Task: estimate the ωB97M-V/SMD//B3LYP-D4 with no outer waters result for aqueous [Ru(HS)(H2O)5]²⁺ (octahedral, doublet; ligand, in any protonation state: sulfide).
Answer: intrinsic atomic orbital charge on Ru 1.16 e, intrinsic atomic orbital charge on the HS ligand -0.21 e, mean intrinsic atomic orbital charge per water ligand 0.21 e, intrinsic atomic orbital charge on the most positive H 0.450 e and spin population on Ru 0.78

Task: estimate the a collision-limit estimate on ωB97M(2)//PBE0-D3(BJ) result for the gas-phase reaction SbHCl2 → SbCl2 + H (remark: not checked against measurements).
Answer: log10 of an upper bound on the high-pressure rate constant in s⁻¹ (200 °C) -12.1, log10 of an upper bound on the high-pressure rate constant in s⁻¹ (300 °C) -7.1 and log10 of an upper bound on the high-pressure rate constant in s⁻¹ (400 °C) -3.6

Task: estimate the transition-state theory on rev-vdW-DF2//r2SCAN+rVV10 result for the reaction [C6H6N]* + Ru(PhEt)(Et-chd) → [C6H6N]Ru(PhEt)* + Et-chd (Ru(PhEt)(Et-chd) = (1-ethyl-1,4-cyclohexadiene)(ethylbenzene)ruthenium) at a full inhibitor layer of aniline (bound by aniline → C6H6N* + ½ H2; 1.9 per nm²) on bare Ru(0001) (1.57 nm² cell, gas at 10 Pa) (remark: not checked against measurements; from a constrained structure, not a true saddle; the true top may be higher; with estimated vibrations).
Answer: Arrhenius activation energy of the reaction from the adsorbed state (250 °C) 1.57 eV, log10 of the rate constant of the reaction from the adsorbed state in s⁻¹ (250 °C) -0.1 and log10 of the reaction probability per collision (250 °C) -11.2

Q: What does B2GP-PLYP-D3(BJ)//ωB97X-D3(BJ) give for the gas-phase dissociative electron attachment e⁻ + BMe2Cl → BMe2 + Cl⁻ (remark: not checked against measurements)?
A: The thermochemical threshold energy at 0 K is 1.77 eV.

Task: estimate the a collision-limit estimate on ωB97M(2)//PBE0-D3(BJ) result for the gas-phase reaction ZrI(NMe2)3 → ZrI(NMe2)2 + NMe2 (remark: not checked against measurements).
Answer: log10 of an upper bound on the high-pressure rate constant in s⁻¹ (200 °C) -22.6, log10 of an upper bound on the high-pressure rate constant in s⁻¹ (300 °C) -15.1 and log10 of an upper bound on the high-pressure rate constant in s⁻¹ (400 °C) -9.9

Q: What does scalar-relativistic PBE0 give for a pair of neutral C and Ga atoms in vacuum (zero of energy at infinitely separated atoms, lowest electronic state obtained) (remark: not checked against measurements)?
A: The interaction energy (1.5 Å apart) is -0.125 eV and the interaction energy (1.6 Å apart) is -1.625 eV.

Q: What does r2SCAN+rVV10 give for the etch step (*Ge)2(*GeCl)SiCl → the surface without it + SiCl2(g) (SiCl2 leaving, with its neighbour's Cl) on dimerized Si0.5Ge0.5(100)-(2×1) with all dimer atoms singly capped by chlorine (at the Si that starts bonded to Cl at 2.04, Ge at 2.38, Ge at 2.39 and Ge at 2.46 Å, whose 2.39 Å bond breaks, whose 2.38 Å bond breaks, whose 2.46 Å bond breaks, 1.22 nm² cell) (remark: this method missed its lab check on desorption; for the first to leave a perfect terrace; one random arrangement of the alloy)?
A: The reaction energy (to the separated products) is 4.22 eV and the desorption energy of the gaseous product is 0.76 eV.

Q: What does r2SCAN+rVV10 give for one Ne atom in amorphous Si4O5N2 (at one cell's bottleneck, in a ring of 7 Si, 2 N and 5 O atoms, centred 2.11 Å from the nearest atom of the undisturbed glass, closest contact Ne to N 2.31 Å, at the transition state) (remark: a learned potential made the glass; the barrier is only a lower bound for its path; the top is approximate, as no saddle converged)?
A: The Bader charge of Ne is -0.05 e, the largest displacement of an atom of the glass is 0.32 Å and the strain energy of the glass is 0.27 eV.

Task: estimate the ωB97M-V//ωB97X-D3(BJ) result for gaseous ZrClBr3 (name: tribromochlorozirconium).
Answer: change in the cation's energy on relaxing from the neutral's geometry -0.58 eV and change in the anion's energy on relaxing from the neutral's geometry -0.48 eV

Q: What does HSE06 give for H interstitial near the amorphous ZrO2/amorphous Al2O3 interface (1.7 Å inside a-Al2O3 from interface 1, coordinated by 1 O (q = +1) or 1 Al (q = -1)) (remark: one site in one model; this method missed its lab check)?
A: The transition level above valence band of amorphous ZrO2 (+1/-1) is 3.81 eV, the transition level below conduction band of amorphous ZrO2 (+1/-1) is 1.25 eV, the transition level above valence band of amorphous Al2O3 (+1/-1) is 3.81 eV and the transition level below conduction band of amorphous Al2O3 (+1/-1) is 1.63 eV.

Q: What does LC-ωPBE-D3(BJ)/SMD//B3LYP-D4 give for the aqueous cleavage of the Zn-O bond of Zn(OH)(H2O)2-OSn(OH)3 (a cluster model of an oxide of In, Ga, Zn or Sn, such as IGZO or ITO) by HF with H3O⁺ (reactants plus 3 explicit H2O, preformed etchant complex conc. 1 M, incoming group attaches to the metal first) (remark: this method missed its lab check; the change with temperature is unreliable; the metal has fewer neighbors than in many solids, so may react far more easily than its film; the metal may hold too few waters; ωB97M-V's barriers on metals are below measured ones; forms with a further bridge, which can be much lower, were left out)?
A: The log10 of the Eyring rate per bond in s⁻¹ (80 °C, 1 mol/L of preassociated etchant) is 10.4.

Task: estimate the transition-state theory on r2SCAN+rVV10 result for the reaction Si2H6(g) + H* → SiH3* + SiH4(g) (exchange with a surface group; the molecule's Si atom gives one of its own H atoms to the leaving group, and takes the surface's) at a surface Si atom on H-covered Si(110) (1.25 nm² cell) (remark: not checked against measurements).
Answer: log10 of the rate of crossing the barrier in s⁻¹ (from the gas at 1 Torr, per free site, 400 °C) -9.4, log10 of the rate of crossing the barrier in s⁻¹ (from the gas at 1 Torr, per free site, 600 °C) -6.5, log10 of the rate of crossing the barrier in s⁻¹ (from the gas at 1 Torr, per free site, 800 °C) -4.6, log10 of the rate of crossing the barrier in s⁻¹ (from the gas at 1 Torr, per free site, 1000 °C) -3.3 and log10 of the rate constant of crossing the barrier in s⁻¹ (from the adsorbed state, 400 °C) -1.1

Q: What does ωB97X-D3(BJ) give for the gas-phase reaction CH3CH2SH + Si(OH)(OSiH3)3 → H2O + Si(OSiH3)3(SCH2CH3) (second reactant: a molecular model of a lone silanol; surface modeled: silica)?
A: The H-S distance (reacting bond in the first reactant) is 1.34 Å, the H-S Mayer bond order (reacting bond in the first reactant) is 0.97, the Si-O distance (reacting bond in the second reactant) is 1.63 Å, the Si-O Mayer bond order (reacting bond in the second reactant) is 1.34 and the Hirshfeld charge on the Si at the reaction site in the second reactant is 0.61 e.

Q: What does optB88-vdW//rev-vdW-DF2 give for ZnCl2 on Rh(111) (remark: the same calculation in rev-vdW-DF2 missed its lab check on binding energies; some starts fell apart, so it may be short-lived)?
A: The harmonic free energy of adsorption at 10 Pa (200 °C) is -0.75 eV, the harmonic free energy of adsorption at 10 Pa (300 °C) is -0.52 eV and the harmonic free energy of adsorption at 10 Pa (400 °C) is -0.29 eV.

Q: What does ωB97M-V//ωB97X-D3(BJ) give for the gas-phase dissociation LaH2(OH)⁻ → LaH(OH)⁻ + H (remark: not checked against measurements)?
A: The dissociation energy at 0 K is 2.84 eV.

Task: estimate the ωB97M-V/SMD//B3LYP-D4 result for the aqueous cleavage of the Si-Br bond of Si(SiH3)3-Br (a cluster model of silicon after a halogen's etch) by F⁻ (3 further explicit waters, etchant at 1 mol/L, associative path) (remark: this method missed its lab check; rough, as its top isn't a saddle).
Answer: Gibbs energy barrier at 25 °C (largest rise from the reactants or any minimum reached first) 49.4 kJ/mol and log10 of the Eyring rate per bond in s⁻¹ (25 °C, 1 mol/L of etchant) 4.1